First-principles data

orthorhombic ordered SnS$_{0.5}$Se$_{0.5}$ [#26], 2D slab, 3L
functional: DFT (LDA)
electron effective mass m*: 0.15 mₑ